Simulation summary

At the PBE level, substitutional Sr on the Ba site in orthorhombic Ba₄KSb₃O (space group Fmmm, orthorhombic) (sublattice concentration 1/16) shows a substitution energy of 0.10 eV.
According to PET-OMat-S (machine-learned potential), Zn substituting for Ga in spinel CdGa2O4 (space group Fd-3m) (1 in 8) has a substitution energy of 2.46 eV.
At the MACE-MPA-0 (machine-learned potential) level, Sn substituting for Bi in a sheet of BiSbS3 (1 in 4) shows a substitution energy of 0.13 eV.
According to PET-OMat-S (machine-learned potential), substitutional vanadium on the Mo site in hexagonal MoTiTe₄ (space group P6̄m2, hexagonal) (sublattice concentration 1/4) (remark: doubtful: it includes the strain energy of another functional's geometry) has a substitution energy of -0.08 eV.
At the MACE-MPA-0 (machine-learned potential) level, O substituting for C in TaNbC2 (space group R-3m) (1 in 14) shows a substitution energy of -2.35 eV.
At the PBE level, substitutional Cd on the Tl site in tetragonal PdTl₂Cl₄ (space group P4/mmm, tetragonal) (sublattice concentration 1/8) shows a substitution energy of 1.02 eV.
According to MACE-MPA-0 (machine-learned potential), substitutional Ge on the Sb site in trigonal AlInAsSb (space group P3m1, trigonal) (sublattice concentration 1/9) has a substitution energy of 0.38 eV.
At the PET-OMat-S (machine-learned potential) level, Ge substituting for Ga in ScInGa2O6 (space group P-3m1) (1 in 6) shows a substitution energy of 1.37 eV.
At the rev-vdW-DF2 level, Hf substituting for Zr in C15 ZrV2 (space group Fd-3m) (1 in 8) (remark: doubtful: it includes the strain energy of another functional's geometry) shows a substitution energy of -0.06 eV.
At the PET-OMat-S (machine-learned potential) level, substitutional vanadium on the Mo site in orthorhombic Cr₂MoSi₆ (space group C222, orthorhombic) (sublattice concentration 1/4) shows a substitution energy of -0.32 eV.
At the r2SCAN level, substitutional Cd on the Ga site (site 1 of 3) in triclinic Ga₆P₃Sb₂As (space group P1, triclinic) (sublattice concentration 1/18) (remark: doubtful) shows a substitution energy of 1.03 eV.
At the PET-MAD-S 1.6 (machine-learned potential) level, substitutional S on the C site (next to 6 Zr) in rhombohedral NbZr₃C₄ (space group R3̄m, rhombohedral) (sublattice concentration 1/16) shows a substitution energy of -1.08 eV.